Computed values

At the r2SCAN on HSE06 geometries level, a defect pair of carbon on the phosphorus site and antisite phosphorus on the indium sublattice (C_P–P_In) in zincblende InP (charge 0, spin 1/2, about Cs symmetry, nucleus: P with 3 In at 2.56 to 2.58 Å and 1 P at 2.60 Å, with the most spin) (remark: the isotropic part lacks core polarization) shows an isotropic hfcc a(³¹P) of 752 MHz and a dipolar ³¹P hyperfine coupling T (A∥ = A_iso + 2T) of 60.7 MHz.

At the DD-PBE0 on HSE06 geometries level, a defect pair of silicon on the gallium site and a gallium monovacancy (Si_Ga–V_Ga) in 3C-GaP (charge 0, spin 1, about Cs symmetry, nucleus: P with 3 Ga at 2.33 to 2.35 Å, 3.59 Å from the atom with the most spin) (remark: the isotropic part lacks core polarization) shows an isotropic hfcc a(³¹P) of 162 MHz and a dipolar ³¹P hyperfine coupling T (A∥ = A_iso + 2T) of 24.0 MHz.